First-principles data

LaRuGa4 (space group Pmma) | r2SCAN meta-GGA | average Bader volume per La atom 22.4 Å^3 | average Bader volume per Ru atom 19.8 Å^3 | average Bader volume per Ga atom 18.0 Å^3
Nb3AsTe3 (space group P63/m) | r2SCAN meta-GGA | imaginary part of the dielectric constant due to interband transitions at 3 eV 11 | imaginary part of the dielectric constant due to interband transitions at 5 eV 11
monoclinic C4 Ca3 Ir1 (space group No. 12) | r2SCAN meta-GGA | average Bader volume per Ca atom 13.3 Å^3 | average Bader volume per Ir atom 25.2 Å^3 | average Bader volume per C atom 16.0 Å^3
cubic Ag4 Cu3 F12 Rb1 (space group No. 204) | r2SCAN+U | net magnetic moment μ 0.20 μB/atom
Cr2W3O12 (space group R-3) | r2SCAN+U | electron occupation of the 3d subshell per chromium atom 4.0 | centroid of the occupied Cr 3d PDOS (E_VBM = 0) -2.13 eV | electron occupation of the 5d subshell per tungsten atom 3.1 | centroid of the occupied W 5d PDOS (E_VBM = 0) -4.46 eV | electron occupation of the 2p subshell per oxygen atom 4.8 | centroid of the occupied O 2p PDOS (E_VBM = 0) -3.07 eV
triclinic Ga1 S9 Y5 (space group No. 2) | r2SCAN+rVV10 | stiffness coefficient c11 92.2 GPa | stiffness coefficient c12 42.5 GPa | stiffness coefficient c13 28.6 GPa | stiffness coefficient c22 87.3 GPa | stiffness coefficient c23 31.7 GPa | stiffness coefficient c33 87.8 GPa
rhombohedral Ca1 Cl6 Ni1 Rb2 (space group No. 166) | r2SCAN+U+rVV10 | net magnetic moment μ 0.00 μB/atom
rhombohedral Ba3 Ir1 Na1 O6 (space group No. 167) | HSE06 hybrid DFT | calculated direct band gap 1.49 eV
hexagonal Au3 Ba2 Zn6 (space group No. 189) | r2SCAN meta-GGA | imaginary part of the dielectric constant due to interband transitions at 0.5 eV 102 | imaginary part of the dielectric constant due to interband transitions at 0.75 eV 63 | imaginary part of the dielectric constant due to interband transitions at 1 eV 37 | imaginary part of the dielectric constant due to interband transitions at 1.25 eV 22 | imaginary part of the dielectric constant due to interband transitions at 1.5 eV 22 | imaginary part of the dielectric constant due to interband transitions at 2 eV 17
tetragonal Ba1 In1 Pd2 Sn1 (space group No. 129) | r2SCAN meta-GGA | volume per atom 24.7 A^3/atom
tetragonal Ge1 La1 Sc1 (space group No. 139) | r2SCAN meta-GGA | density of states at the Fermi energy 0.51 per eV per atom
orthorhombic Ca3 Ga1 N3 (space group No. 64) | r2SCAN meta-GGA | average net Bader charge per Ca atom 1.42 e | average net Bader charge per Ga atom 1.39 e | average net Bader charge per N atom -1.89 e
cubic Na2 Rh1 Sr6 (space group No. 225) | r2SCAN meta-GGA | density of states at the Fermi energy 0.62 per eV per atom
Sc6C2O (space group C2/m) | r2SCAN meta-GGA | average Bader volume per Sc atom 15.8 Å^3 | average Bader volume per C atom 18.6 Å^3 | average Bader volume per O atom 13.2 Å^3
orthorhombic H2 S1 Th1 (space group No. 59) | r2SCAN meta-GGA | energy separation ΔE to the next valence band 0.54 eV
rhombohedral Al1 Cu2 La1 (space group No. 166) | r2SCAN meta-GGA | imaginary part of the dielectric constant due to interband transitions at 3 eV 8.3 | imaginary part of the dielectric constant due to interband transitions at 5 eV 6.7